1. SrBi<sub>2</sub>Ta<sub>2</sub>O<sub>9</sub>(100) (Cmc2<sub>1</sub>)/GaAs(100) (F-43m): r2SCAN+rVV10 with HSE06 band edges band offset VBM(SrBi<sub>2</sub>Ta<sub>2</sub>O<sub>9</sub>) − VBM(GaAs) -2.55 eV, band offset CBM(SrBi<sub>2</sub>Ta<sub>2</sub>O<sub>9</sub>) − CBM(GaAs) -0.12 eV
2. Pmc21 AlInN2(010) [wurtzite (10-10)] on I41/amd TaBO4(100): r2SCAN+rVV10 with HSE06 band edges band offset VBM(AlInN<sub>2</sub>) − VBM(TaBO<sub>4</sub>) 1.78 eV, band offset CBM(AlInN<sub>2</sub>) − CBM(TaBO<sub>4</sub>) -1.00 eV
3. P-4m2 InGaSb2(100) [zincblende (110)] on P-43m Cu3TaS4(110): r2SCAN+rVV10 with HSE06 band edges band offset VBM(InGaSb<sub>2</sub>) − VBM(Cu<sub>3</sub>TaS<sub>4</sub>) 1.31 eV, band offset CBM(InGaSb<sub>2</sub>) − CBM(Cu<sub>3</sub>TaS<sub>4</sub>) -1.43 eV
4. P-4m2 HgCdTe2(001) [zincblende (100)] on Fm-3m Mg2Si(110): r2SCAN+rVV10 with HSE06 band edges band offset VBM(HgCdTe<sub>2</sub>) − VBM(Mg<sub>2</sub>Si) -0.73 eV, band offset CBM(HgCdTe<sub>2</sub>) − CBM(Mg<sub>2</sub>Si) -0.84 eV
5. F-43m SiGe(110) on P-4m2 InGaP2(100) [zincblende (110)], fit 3: r2SCAN+rVV10 (remark: this method missed its lab check) band offset VBM(SiGe) − VBM(InGaP<sub>2</sub>) 0.55 eV, band offset CBM(SiGe) − CBM(InGaP<sub>2</sub>) -0.15 eV
6. Ag<sub>2</sub>SiS<sub>3</sub>(001) (P2<sub>1</sub>/c)/MgO(100) (Fm-3m): r2SCAN+rVV10 with HSE06 band edges band offset VBM(Ag<sub>2</sub>SiS<sub>3</sub>) − VBM(MgO) 0.72 eV, band offset CBM(Ag<sub>2</sub>SiS<sub>3</sub>) − CBM(MgO) -3.47 eV
7. Li<sub>2</sub>PdO<sub>2</sub>(001) (Immm)/InSbS<sub>3</sub>(001) (Pnma): r2SCAN+rVV10 with HSE06 band edges band offset VBM(Li<sub>2</sub>PdO<sub>2</sub>) − VBM(InSbS<sub>3</sub>) 0.18 eV, band offset CBM(Li<sub>2</sub>PdO<sub>2</sub>) − CBM(InSbS<sub>3</sub>) 1.27 eV
8. La<sub>2</sub>SiO<sub>5</sub>(10-1) (P2<sub>1</sub>/c)/SiO<sub>2</sub>(100) (I-42d): r2SCAN+rVV10 with HSE06 band edges band offset VBM(La<sub>2</sub>SiO<sub>5</sub>) − VBM(SiO<sub>2</sub>) 1.87 eV, band offset CBM(La<sub>2</sub>SiO<sub>5</sub>) − CBM(SiO<sub>2</sub>) 0.28 eV
9. ZnTe(100) (F-43m)/GaSb(100) (F-43m), coincidence cell 2: r2SCAN+rVV10 with dielectric-dependent hybrid r2SCAN band edges band offset VBM(ZnTe) − VBM(GaSb) -0.62 eV; vs experimental value: the interface of GaSb with ZnTe: valence band offset = 0.34 eV (GaSb's edge is the higher, (110) face, crystalline ZnTe on GaSb(110), photoemission)
10. InP(110) (F-43m)/CuI(110) (F-43m): r2SCAN+rVV10 with dielectric-dependent hybrid r2SCAN band edges (remark: not checked against measurements) band offset VBM(InP) − VBM(CuI) -0.09 eV, band offset CBM(InP) − CBM(CuI) -1.49 eV
11. InGaN<sub>2</sub>(100) (Pmc2<sub>1</sub>) [wurtzite (11-20)]/CdGeAs<sub>2</sub>(100) (I-42d): r2SCAN+rVV10 with HSE06 band edges band offset VBM(InGaN<sub>2</sub>) − VBM(CdGeAs<sub>2</sub>) -0.81 eV, band offset CBM(InGaN<sub>2</sub>) − CBM(CdGeAs<sub>2</sub>) 0.33 eV
12. Cu<sub>3</sub>TaTe<sub>4</sub>(110) (P-43m)/SrP(10-10) (P-62m): r2SCAN+rVV10 with HSE06 band edges band offset VBM(Cu<sub>3</sub>TaTe<sub>4</sub>) − VBM(SrP) -0.92 eV, band offset CBM(Cu<sub>3</sub>TaTe<sub>4</sub>) − CBM(SrP) -0.43 eV